When the wet-etch step in which aqueous H3PO4 breaks the Si-O bond of SiH2(OSiH3)-OSiH3 (a cluster representing HSQ) (plus 3 explicit H2O, etchant conc. 1 M, proceeding associatively) is calculated with r2SCAN-D4/SMD//B3LYP-D4 (remark: this method missed its lab check), the G(reactant complex) − G(separated reactants) at 25 °C is 27.8 kJ/mol, the free energy of the Si–O bond-forming transition state TS1 relative to the isolated reactants at 25 °C is 61.9 kJ/mol, the free-energy difference at 25 °C (first intermediate, an adduct, minus separated reactants) is 57.7 kJ/mol, the G(TS2) − G(separated reactants) for H transfer at 25 °C is 62.1 kJ/mol, the relative Gibbs energy of the adduct INT2 (25 °C, separated reactants as zero) is 63.2 kJ/mol and the relative free energy of the product complex (PC) at 25 °C, with the sum of the isolated reactants set to zero is 31.7 kJ/mol.
When the aqueous cleavage of the Ge-Ge bond of GeH2(GeH3)-GeH3 (a cluster model of germanium) by water (3 further explicit waters, in pure water, direct path with no adduct) is calculated with r2SCAN-D4/SMD//B3LYP-D4 (remark: this method missed its lab check), the G(reactant complex) − G(separated reactants) at 25 °C is 20.4 kJ/mol, the Gibbs energy with respect to the infinitely separated reactants of the intermediate with the bond cleaved and a new group attached to the centre at 25 °C is 148.3 kJ/mol and the relative free energy of the product complex (PC) at 25 °C, with the sum of the isolated reactants set to zero is 39.4 kJ/mol.
When Si–H bond rupture in aqueous medium with F⁻ as the etching species (SiGe represented by the cluster Si(GeH3)2F–H) (plus 3 explicit H2O, etchant conc. 1 M, proceeding associatively) is calculated with r2SCAN-D4/SMD//B3LYP-D4 (remark: this method missed its lab check), the G(reactant complex) − G(separated reactants) at 25 °C is 30.3 kJ/mol, the ΔG(separated reactants → intermediate adduct) at 25 °C is 3.7 kJ/mol, the G(TS2) − G(separated reactants) for the Si–H bond-breaking and H-transfer step at 25 °C is 76.1 kJ/mol and the relative free energy of the product complex (PC) at 25 °C, with the sum of the isolated reactants set to zero is -76.8 kJ/mol.
When the aqueous cleavage of the P-O bond of PO(OH)2-OPO(OH)2 (a cluster model of phosphosilicate glass) by F⁻ (3 further explicit waters, etchant at 1 mol/L, associative path) is calculated with ωB97M-V/SMD//B3LYP-D4 (remark: this method missed its lab check), the G(reactant complex) − G(separated reactants) at 25 °C is -46.0 kJ/mol, the Gibbs free energy difference ΔG at 25 °C of transition state 1 (P-F formation accompanied by H transfer) with respect to the sum of the isolated reactants is 31.1 kJ/mol, the ΔG(separated reactants → intermediate adduct) at 25 °C is 3.3 kJ/mol, the G_rel of the second TS (P–O bond rupture with 2 H transfers, 25 °C, isolated reactants = 0) is 7.1 kJ/mol and the relative free energy of the product complex (PC) at 25 °C, with the sum of the isolated reactants set to zero is -79.9 kJ/mol.
We ran DLPNO-CCSD(T)/CBS//B3LYP-D4 plus ωB97M-V/SMD solvation on the reaction of the OH⁻ anion with SiH2F–GeH3 (model compound for SiGe) that cleaves the Si–Ge linkage in water (plus 3 explicit H2O, etchant conc. 1 M, proceeding associatively) (remark: this method missed its lab check) and found that its G(reactant complex) − G(separated reactants) at 25 °C is 35.8 kJ/mol, its free-energy difference at 25 °C (first intermediate, an adduct, minus separated reactants) is -16.6 kJ/mol, its free energy of the second transition state (Si–Ge bond breaking) relative to the isolated reactants at 25 °C is -17.5 kJ/mol, its Gibbs free energy change at 25 °C from the separated reactants to the second intermediate, with the bond broken and a new group bonded to the central atom is -30.9 kJ/mol, its relative Gibbs energy of the third transition state (hydrogen transfer, 25 °C, separated reactants = 0) is -25.2 kJ/mol and its relative free energy of the product complex (PC) at 25 °C, with the sum of the isolated reactants set to zero is -103.6 kJ/mol.
When the cleavage by aqueous HF of the Si-O bond of the SiF2-O unit in cyclic SiF2O(SiH2O) (a model cluster for strained SiO2) (plus 3 explicit H2O, etchant conc. 1 M, proceeding associatively) is calculated with DLPNO-CCSD(T)/CBS//B3LYP-D4 plus ωB97M-V/SMD solvation (remark: this method missed its lab check), the G(reactant complex) − G(separated reactants) at 25 °C is 34.3 kJ/mol, the free-energy difference at 25 °C (first intermediate, an adduct, minus separated reactants) is -16.1 kJ/mol, the ΔG‡ of TS2 measured from the separated reactants at 25 °C (Si–F formation with 2 H transfers) is 20.6 kJ/mol, the relative Gibbs energy of the adduct INT2 (25 °C, separated reactants as zero) is -44.3 kJ/mol, the G_rel of the 3rd intermediate (adduct, T = 25 °C, zero at isolated reactants) is -52.1 kJ/mol and the Gibbs energy ΔG of the Si–O bond-breaking transition state TS3 at 25 °C referenced to infinitely separated reactants is -42.6 kJ/mol.
We ran PBE0-D3(BJ)/SMD//B3LYP-D4 on aqueous Ge–Ge bond scission in the Ge model cluster GeH2F–GeH3 by HF (plus 3 explicit H2O, etchant conc. 1 M, proceeding associatively) (remark: this method missed its lab check) and found that its G(reactant complex) − G(separated reactants) at 25 °C is 23.9 kJ/mol, its ΔG(separated reactants → intermediate adduct) at 25 °C is 47.2 kJ/mol, its ΔG(separated reactants → TS2) at 25 °C (H transfer with Ge–Ge bond breaking) is 139.2 kJ/mol and its relative free energy of the product complex (PC) at 25 °C, with the sum of the isolated reactants set to zero is 27.3 kJ/mol.
We ran r2SCAN-D4/SMD//B3LYP-D4 on the oxidation of the Ge–H bond in Ge(OH)3-H by H2O2 in aqueous solution (stepwise oxidative pathway, 1 M etchant, 3 added explicit waters) (remark: this method missed its lab check) and found that its G(reactant complex) − G(separated reactants) at 25 °C is 15.0 kJ/mol, its Gibbs activation energy ΔG‡ of TS1 measured from the separate reactants (2 H transfers with formation of the Ge-O bond, 25 °C) is 55.8 kJ/mol, its ΔG(separated reactants → intermediate adduct) at 25 °C is 54.1 kJ/mol, its Gibbs free energy of TS2 (H–O bond formation, Ge–H and O–O bond cleavage) relative to the separated reactants at 25 °C is 91.9 kJ/mol and its relative free energy of the product complex (PC) at 25 °C, with the sum of the isolated reactants set to zero is -362.2 kJ/mol.
When Ga–As hydrolysis (cluster: Ga(OH)2(H2O)-AsH2, model for: GaAs, reagent and solvent: water) (2 extra explicit H2O, pure water, hydrolysis reaction) is calculated with LC-ωPBE-D3(BJ)/SMD//B3LYP-D4 (remark: this method missed its lab check; includes the metal's uptake of water; the metal may hold too few waters), the G(reactant complex) − G(separated reactants) at 25 °C is 1.2 kJ/mol, the ΔG‡ of the first step (H transfer) measured from the separated reactants at 25 °C is 65.0 kJ/mol, the ΔG(separated reactants → intermediate) at 25 °C (bond intact, no new groups on the metal other than aqua ligands) is 16.5 kJ/mol and the relative free energy of the product complex (PC) at 25 °C, with the sum of the isolated reactants set to zero is 7.3 kJ/mol.
When the aqueous cleavage of the Ge-Ge bond of Ge(GeH3)(OH)2-GeH3 (a cluster model of germanium) by HF with HCl (1 M pre-complexed etchant, +3 explicit H2O, associative route) is calculated with LC-ωPBE-D3(BJ)/SMD//B3LYP-D4 (remark: this method missed its lab check), the G(reactant complex) − G(separated reactants) at 25 °C is 7.4 kJ/mol, the Gibbs activation energy ΔG‡ of TS1 measured from the separate reactants (3 H transfers with formation of the Ge-F bond, 25 °C) is 24.3 kJ/mol, the free-energy difference at 25 °C (first intermediate, an adduct, minus separated reactants) is 7.4 kJ/mol, the G(TS2) − G(separated reactants) for Ge–Ge breaking with 2 H transfers at 25 °C is 157.9 kJ/mol, the Gibbs free energy change at 25 °C from the separated reactants to the second intermediate, with the bond broken and a new group bonded to the central atom is 139.7 kJ/mol and the G(TS3, 2 H transfers) − ΣG(isolated reactants) at 25 °C is 145.9 kJ/mol.
We ran ωB97M-V/SMD//B3LYP-D4 on In–Sb hydrolysis (cluster: InCl2(H2O)-SbH2, model for: InSb, reagent and solvent: water) (3 extra explicit H2O, pure water, hydrolysis reaction) (remark: this method missed its lab check; includes the metal's uptake of water; the metal may hold too few waters) and found that its G(reactant complex) − G(separated reactants) at 25 °C is 3.0 kJ/mol, its ΔG‡ of the first step (H transfer) measured from the separated reactants at 25 °C is 123.1 kJ/mol, its ΔG(separated reactants → intermediate) at 25 °C (bond intact, no new groups on the metal other than aqua ligands) is 71.7 kJ/mol, its free energy of the second transition state (In–Sb bond breaking) relative to the isolated reactants at 25 °C is 72.6 kJ/mol and its relative free energy of the product complex (PC) at 25 °C, with the sum of the isolated reactants set to zero is 66.4 kJ/mol.
We ran ωB97M-V/C-PCM//B3LYP-D4 on the aqueous cleavage of the Si-O bond of Si(OH)F2-OSiH3 (a cluster model of SiO2) by F⁻ (3 further explicit waters, etchant at 1 mol/L, associative path) (remark: this method missed its lab check) and found that its G(reactant complex) − G(separated reactants) at 25 °C is 8.4 kJ/mol, its free-energy difference at 25 °C (first intermediate, an adduct, minus separated reactants) is -21.0 kJ/mol, its Gibbs free energy of TS2 (Si–O bond formation) relative to the separated reactants at 25 °C is 5.2 kJ/mol, its relative Gibbs energy of the adduct INT2 (25 °C, separated reactants as zero) is 5.9 kJ/mol, its G(TS3, 2 H transfers) − ΣG(isolated reactants) at 25 °C is 48.1 kJ/mol and its G_rel of the 3rd intermediate (adduct, T = 25 °C, zero at isolated reactants) is 26.3 kJ/mol.
We ran r2SCAN-D4/SMD//B3LYP-D4 on the aqueous cleavage of the Si-Si bond of SiF-Si under the dimer of a nine-atom cage cut from Si(100) and capped with H (a cluster model of silicon) by water (3 further explicit waters, in pure water, direct path with no adduct) (remark: this method missed its lab check) and found that its G(reactant complex) − G(separated reactants) at 25 °C is 23.6 kJ/mol, its Gibbs energy with respect to the infinitely separated reactants of the intermediate with the bond cleaved and a new group attached to the centre at 25 °C is 66.5 kJ/mol, its ΔG(TS2, 2 H transfers) vs. separated reactants at 25 °C is 58.0 kJ/mol and its relative free energy of the product complex (PC) at 25 °C, with the sum of the isolated reactants set to zero is -68.2 kJ/mol.
We ran ωB97M-V/C-PCM//B3LYP-D4 on the aqueous cleavage of the In-P bond of In(OH)2(H2O)-PH2 (a cluster model of InP) by water (4 further explicit waters, in pure water, hydrolysis) (remark: this method missed its lab check; includes the metal's uptake of water; the metal may hold too few waters) and found that its G(reactant complex) − G(separated reactants) at 25 °C is -8.1 kJ/mol, its Gibbs energy of the first transition state relative to the separated reactants (3 H transfers, 25 °C) is 85.4 kJ/mol, its ΔG(separated reactants → intermediate) at 25 °C (bond intact, no new groups on the metal other than aqua ligands) is 21.9 kJ/mol and its relative free energy of the product complex (PC) at 25 °C, with the sum of the isolated reactants set to zero is 11.2 kJ/mol.
When the aqueous cleavage of the Si-Ge bond of Si(OSiH3)2(GeH3)-GeH3 (a cluster model of SiGe under its native oxide) by water (neat H₂O, direct path not via an adduct, 3 added explicit H₂O) is calculated with LC-ωPBE-D3(BJ)/SMD//B3LYP-D4 (remark: this method missed its lab check), the G(reactant complex) − G(separated reactants) at 25 °C is 24.9 kJ/mol, the ΔG_TS1 vs. isolated reactants (Si-O forms, Si-Ge breaks, H transfer, 25 °C) is 87.0 kJ/mol, the Gibbs energy with respect to the infinitely separated reactants of the intermediate with the bond cleaved and a new group attached to the centre at 25 °C is 61.4 kJ/mol and the relative free energy of the product complex (PC) at 25 °C, with the sum of the isolated reactants set to zero is -80.9 kJ/mol.
We ran ωB97M-V/SMD//B3LYP-D4 on F⁻-induced Si–N bond scission in the SiCN model cluster Si(CH3)3-NHSiH3 in water (microsolvated by 3 additional H2O, c(etchant) = 1 mol/L, direct path without an adduct) (remark: this method missed its lab check) and found that its G(reactant complex) − G(separated reactants) at 25 °C is 34.0 kJ/mol, its Gibbs free energy of the transition state (Si–F formation, Si–N cleavage and H transfer) relative to the separated reactants at 25 °C is 105.3 kJ/mol and its relative free energy of the product complex (PC) at 25 °C, with the sum of the isolated reactants set to zero is 61.7 kJ/mol.